Calculated properties

Compound & Symmetry & Theory & Remark & Result \\
\hline
TaFeP & Pnma & HSE06 with spin–orbit coupling & - & c-axis electrical conductivity per relaxation time σ/τ of the undoped material at 300 K 90 ×10¹⁸ per Ω m s; c-axis electrical conductivity per relaxation time σ/τ of the undoped material at 600 K 90 ×10¹⁸ per Ω m s; c-axis electrical conductivity per relaxation time σ/τ of the undoped material at 900 K 91 ×10¹⁸ per Ω m s \\
BaAg2SiTe3S & Cm & r2SCAN with spin–orbit coupling & The undoped crystal's own electrons and holes change the coefficient by 10 μV/K or more up to 10¹⁸ per cm³ at 900 K, and the second set's often at heavier doping and lower temperature too. Those values hang on the gap, and on giving electrons and holes the same relaxation time. r2SCAN usually makes a gap too narrow. HSE06 gives these bands a gap of 1.28 eV & intrinsic σ/τ at 600 K 0.00071 ×10¹⁸ per Ω m s; intrinsic σ/τ at 900 K 0.022 ×10¹⁸ per Ω m s \\
Ag2InGaTe4 & I-4 & HSE06 with spin–orbit coupling & - & intrinsic σ/τ at 600 K 0.00031 ×10¹⁸ per Ω m s; intrinsic σ/τ at 900 K 0.012 ×10¹⁸ per Ω m s \\
Li2TaO3 & C2/m & r2SCAN with spin–orbit coupling & The undoped crystal's own electrons and holes change the coefficient by 10 μV/K or more up to 10¹⁸ per cm³ at 600 K and up to 10¹⁹ at 900 K, and the second set's often at heavier doping and lower temperature too. Those values hang on the gap, and on giving electrons and holes the same relaxation time. r2SCAN usually makes a gap too narrow. HSE06 gives these bands a gap of 1.46 eV & intrinsic σ/τ at 600 K 0.013 ×10¹⁸ per Ω m s; intrinsic σ/τ at 900 K 0.20 ×10¹⁸ per Ω m s \\
Cu2CdSiTe2S2 & Fmm2 & r2SCAN with spin–orbit coupling & The undoped crystal's own electrons and holes change the coefficient by 10 μV/K or more up to 10¹⁸ per cm³ at 600 K and up to 10¹⁹ at 900 K, and the second set's often at heavier doping and lower temperature too. Those values, of which some even have their sign reversed, hang on the gap, and on giving electrons and holes the same relaxation time. r2SCAN usually makes a gap too narrow. HSE06 gives these bands a gap of 1.14 eV & intrinsic σ/τ at 600 K 0.013 ×10¹⁸ per Ω m s; intrinsic σ/τ at 900 K 0.21 ×10¹⁸ per Ω m s \\
Sr2ZnAsN & P21/m & r2SCAN with spin–orbit coupling & The undoped crystal's own electrons and holes change the coefficient by 10 μV/K or more up to 10¹⁸ per cm³ at 900 K, and the second set's often at heavier doping and lower temperature too. Those values hang on the gap, and on giving electrons and holes the same relaxation time. r2SCAN usually makes a gap too narrow. HSE06 gives these bands a gap of 1.50 eV & intrinsic σ/τ at 600 K 0.00031 ×10¹⁸ per Ω m s; intrinsic σ/τ at 900 K 0.018 ×10¹⁸ per Ω m s \\
wurtz-stannite Ag2CdSnS4 & - & HSE06 with spin–orbit coupling & - & intrinsic σ/τ at 900 K 0.00086 ×10¹⁸ per Ω m s \\
Ag2GeS3 & Imm2 & HSE06 with spin–orbit coupling & - & conductivity-to-relaxation-time ratio (undoped, a direction, 600 K) 0.0040 ×10¹⁸ per Ω m s; conductivity-to-relaxation-time ratio (undoped, a direction, 900 K) 0.098 ×10¹⁸ per Ω m s; conductivity-to-relaxation-time ratio (undoped, b direction, 600 K) 0.0013 ×10¹⁸ per Ω m s; conductivity-to-relaxation-time ratio (undoped, b direction, 900 K) 0.025 ×10¹⁸ per Ω m s; c-axis electrical conductivity per relaxation time σ/τ of the undoped material at 600 K 0.0016 ×10¹⁸ per Ω m s; c-axis electrical conductivity per relaxation time σ/τ of the undoped material at 900 K 0.034 ×10¹⁸ per Ω m s \\